Computed values

SnGeO4 (space group Cmmm), neutral oxygen-site vacancy (V_O) (next to 2 Ge and 1 Sn), 24-atom cell, from the pure elements / PBE (remark: doubtful: it includes the strain energy of another functional's geometry) / ΔEf 3.58 eV
SnGeSSe (space group Pm), neutral sulfur-site vacancy (V_S) (next to 3 Sn), 32-atom cell, from the pure elements / rev-vdW-DF2 / ΔEf 2.23 eV
cubic zinc telluride, neutral zinc-on-tellurium antisite (Zn_Te), 32-atom cell, Te-rich / PBE / ΔEf 4.57 eV
KLaHf2O6 (space group I-42m), neutral O vacancy (4-fold site), 40-atom cell, from the pure elements / SevenNet-0 (machine-learned potential) / ΔEf 6.59 eV
calcium palladium arsenide CaPd2As2 (space group I4/mmm), neutral arsenic-on-calcium antisite (As_Ca), 25-atom cell, from the pure elements / PET-MAD-S 1.6 (machine-learned potential) / ΔEf 3.75 eV
calcium silver phosphide CaAg2P2 (space group I4/mmm), neutral silver-site vacancy (V_Ag), 25-atom cell, from the pure elements / PET-MAD-S 1.6 (machine-learned potential) / ΔEf -0.23 eV
TaNiSi (space group F-43m), neutral Si vacancy, 24-atom cell, from the pure elements / MACE-MPA-0 (machine-learned potential) / ΔEf 3.43 eV
CaCo2As2 (space group I4/mmm), neutral Ca vacancy, 25-atom cell, from the pure elements / MACE-MPA-0 (machine-learned potential) / ΔEf 2.58 eV
Pb5S3Se2 (space group C2/m), neutral selenium-site vacancy (V_Se), 30-atom cell, from the pure elements / r²SCAN / ΔEf 2.53 eV
YSc2In2N5 (space group R3m), neutral Y-on-In antisite (site 1 of 2), 30-atom cell, from the pure elements / PBE / ΔEf -3.87 eV
tungsten molybdenum telluride WMoTe4 (space group P-6m2), neutral copper interstitial (Cu_i), 24-atom cell, from the pure elements / PET-OMat-S (machine-learned potential) (remark: doubtful: it includes the strain energy of another functional's geometry) / ΔEf 1.66 eV
molybdenum tungsten selenide MoWSe4 (space group P-6m2), neutral molybdenum-site vacancy (V_Mo), 24-atom cell, from the pure elements / PET-OMat-S+D3(BJ) (machine-learned potential) / ΔEf 4.89 eV
GeSi2N4 (space group Imma), neutral germanium-on-silicon antisite (Ge_Si) (4-fold site), 28-atom cell, from the pure elements / PBEsol / ΔEf 2.00 eV
zirconium hafnium nitride ZrHf2N4 (space group Pm), neutral zirconium-on-hafnium antisite (Zr_Hf) (site 4 of 4), 28-atom cell, from the pure elements / PBE / ΔEf 0.11 eV
zinc-blende ZnS, neutral sulfur-site vacancy (V_S), 32-atom cell, S-rich / PBEsol / ΔEf 3.78 eV
AgP2BiSe6, neutral Bi-on-Se antisite (3-fold site) in a sheet, 30-atom cell, from the pure elements / PET-OMat-S (machine-learned potential) / ΔEf 1.09 eV
titanium indium nitride Ti3InN4 (space group Pm-3m), neutral titanium-on-indium antisite (Ti_In), 32-atom cell, from the pure elements / PBE (remark: doubtful: it includes the strain energy of another functional's geometry) / ΔEf -6.61 eV
delafossite RhCuO2, neutral interstitial rhodium (Rh_i), 28-atom cell, from the pure elements / SevenNet-0+D3(BJ) (machine-learned potential) / ΔEf 2.22 eV
Ge3Si (space group P3m1), neutral germanium-site vacancy (V_Ge) (site 5 of 6), 32-atom cell, Si-rich / PBEsol / ΔEf 2.13 eV
AlSb (space group P3m1), neutral H interstitial, under +2.25% of biaxial strain in the (0001) plane, 36-atom cell, Sb-rich / PBE (remark: doubtful: it includes the strain energy of another functional's geometry) / ΔEf 1.39 eV
sodium silicide NaSi2 (space group P4_132), neutral sodium-on-silicon antisite (Na_Si), 24-atom cell, Na-rich / PBEsol / ΔEf 1.26 eV
titanium cobalt germanide Ti4Co7Ge6 (space group Im-3m), neutral titanium-site vacancy (V_Ti), 34-atom cell, from the pure elements / MACE-MPA-0 (machine-learned potential) / ΔEf 2.72 eV
Si3CGe2 (space group P3m1), neutral interstitial carbon (C_i), 24-atom cell, from the pure elements / optB88-vdW (remark: doubtful: it includes the strain energy of another functional's geometry) / ΔEf 1.89 eV
KCl (space group Immm), neutral K vacancy, under -1% of biaxial strain in the (110) plane, 32-atom cell, Cl-rich / PBEsol / ΔEf 1.34 eV
orthorhombic lithium magnesium nitride, neutral nitrogen-site vacancy (V_N), 24-atom cell, from the pure elements / PBEsol / ΔEf 4.32 eV
WMo2TaN4 (space group P-6m2), neutral W-on-Mo antisite, 32-atom cell, from the pure elements / PET-OMat-S (machine-learned potential) / ΔEf 0.52 eV
MoSi2-type FeAl2 (space group I4/mmm), neutral H interstitial, 27-atom cell, from the pure elements / PBEsol / ΔEf 0.45 eV
BeBr2 (space group Ibam), neutral Be vacancy, 30-atom cell, Be-rich / r2SCAN+D3(BJ) / ΔEf 5.12 eV
KSbP2S7 (space group C2), neutral sulfur-site vacancy (V_S) (site 1 of 4), 33-atom cell, from the pure elements / PBE / ΔEf 0.31 eV
zinc-blende indium monoarsenide, neutral indium-site vacancy (V_In), 32-atom cell, In-rich / PET-OMat-S (machine-learned potential) / ΔEf 3.13 eV
stannite SnHgCu2Se4 (space group I-42m), neutral tin-on-selenium antisite (Sn_Se), 32-atom cell, from the pure elements / r²SCAN / ΔEf 1.73 eV
gallium aluminum phosphide Ga3Al2P5 (space group Cm), neutral interstitial gallium (Ga_i), 30-atom cell, from the pure elements / PET-OMAD-S (machine-learned potential) / ΔEf 2.66 eV